{"compound": "tetragonal ordered In0.25Ga0.5Al0.25Sb", "space_group": "I-42m", "system": "neutral indium-on-aluminum antisite, 32-atom supercell, referenced to the pure elements", "method": "optB88-vdW", "remark": "doubtful: it includes the strain energy of another functional's geometry", "E_form [eV]": 0.52}
{"compound": "tetragonal ordered Cs1.5K0.5S", "space_group": "P-4m2", "system": "barium replacing cesium (site 2 of 3), 1-in-12 replacement", "method": "DFT (PBEsol)", "substitution energy [eV]": 0.09}
{"compound": "InB4P5", "space_group": "Cm", "system": "neutral P interstitial, 30-atom cell, from the pure elements", "method": "SG4", "remark": "doubtful: it includes the strain energy of another functional's geometry", "E_form [eV]": 2.81}
{"compound": "monoclinic ordered W0.2Mo0.8S2", "space_group": "Cm", "system": "2D slab, number of layers: 1", "method": "HSE06+D3(BJ)", "remark": "doubtful: it includes the strain energy of another functional's geometry", "formation enthalpy [eV atom⁻¹]": -0.92}
{"compound": "trigonal Al3GaN6Sc2", "space_group": "P3m1", "system": "neutral scandium vacancy defect (site 1 of 2), cell size N_atoms = 48", "method": "hybrid DFT (HSE06)", "remark": "doubtful: the moment doesn't fit the electron count, so bands are partly filled on this k-mesh", "calculated widest DOS gap near the Fermi level E_F [eV]": 2.026, "calculated energy of the lowest unoccupied state relative to the highest occupied state [eV]": 0.000, "net μ_spin per cell [μB]": 2.5, "maximum site-projected spin moment [μB]": 0.268}
{"compound": "trigonal ordered In0.25Al0.75P0.625As0.375", "space_group": "P3m1", "system": "neutral arsenic-on-aluminum antisite (site 4 of 6), 64-atom supercell, referenced to the pure elements", "method": "MS1", "remark": "doubtful: it includes the strain energy of another functional's geometry", "E_form [eV]": 2.71}
{"compound": "trigonal ordered Hf0.75Ti0.25P (11-20) surface", "space_group": "P3m1", "system": "thickness t = 7.2 Å", "method": "hybrid DFT (HSE06)", "electronic density of states near the Fermi level (within about 0.2 eV) [states/eV per atom]": 0.421}
{"compound": "rhombohedral Cl6GeMnTl2 (10-10) surface", "space_group": "R-3", "system": "thickness t = 8.3 Å", "method": "BEEF-vdW", "remark": "not the ground state", "E_vac − E_CBM [eV]": 3.67}